With r²SCAN, we obtain for Sc4GaSnN2 in P-6m2 a distance between the nearest scandium and nitrogen atoms of 2.22 angstrom, a distance between the nearest scandium and gallium atoms of 2.94 angstrom and a distance between the nearest scandium and tin atoms of 3.08 angstrom. With r²SCAN, we obtain for Sc$_2$RuIr in Fm-3m, cubic a distance between the nearest scandium and iridium atoms of 2.77 angstrom and a distance between the nearest scandium and ruthenium atoms of 2.77 angstrom. Calculations on Sn3W(PO4)6 in R3 with r²SCAN yield a distance between the nearest phosphorus and oxygen atoms of 1.51 angstrom, a distance between the nearest tungsten and oxygen atoms of 1.89 angstrom and a distance between the nearest tin and oxygen atoms of 2.00 angstrom. Calculations on Ac$_2$CoScO$_6$ in C2/m, monoclinic with r2SCAN+U yield a distance between the nearest cobalt and oxygen atoms of 1.92 angstrom, a distance between the nearest scandium and oxygen atoms of 2.06 angstrom and a distance between the nearest actinium and oxygen atoms of 2.60 angstrom. With r²SCAN, we obtain for KTlV2O6 in C2/c a distance between the nearest vanadium and oxygen atoms of 1.63 angstrom, a distance between the nearest thallium and oxygen atoms of 2.69 angstrom and a distance between the nearest potassium and oxygen atoms of 2.78 angstrom. With r2SCAN+rVV10, we obtain for Sr2GeTe4 in P21/m a distance between the nearest germanium and tellurium atoms of 2.57 angstrom and a distance between the nearest strontium and tellurium atoms of 3.35 angstrom. Calculations on Ba$_3$Fe$_2$PdO$_9$ in P-3m1, trigonal with r2SCAN+U yield a distance between the nearest iron and oxygen atoms of 1.98 angstrom, a distance between the nearest palladium and oxygen atoms of 2.02 angstrom and a distance between the nearest barium and oxygen atoms of 2.82 angstrom. Calculations on Li$_2$Cu$_2$ThSe$_4$ in C2/m, monoclinic with r²SCAN yield a distance between the nearest copper and selenium atoms of 2.46 angstrom, a distance between the nearest lithium and selenium atoms of 2.66 angstrom and a distance between the nearest thorium and selenium atoms of 2.90 angstrom.